| Crystal | Space group | System | Functional | net spin moment [μB per atom] |
|---|---|---|---|---|
| Co8Fe | I4/mmm, tetragonal | (100) surface plane, 3.7 Å film | DFT-r2SCAN | 2.01 |